First-principles data

Calculations on Si_3≡Si• + O near the interface of SiO$_2$ on Si(001), with the SiO$_2$ nitrided (at a depth of 1.4 Å in the Si from interface 1) with TASK (remark: one site in one model; shallow levels aren't counted; a lower structure may be missing; the passivant also bonds to other atoms; the defect moves or rebonds away from this site) yield a stable charge state q for E$_F$ = E$_V$ (Si) of 0.00 e and a most stable charge state for a Fermi level at the Si conduction-band edge of -1 e.